First-principles data

formula; symmetry; functional; remark; largest atomic magnetic moment [μB]; net magnetization [T]; absolute value of the spin polarization at EF [%]
Nb₇O₁₂F₉; R3̄; DFT-r2SCAN; the magnetic order is undecided; 0.31; 0.05; 92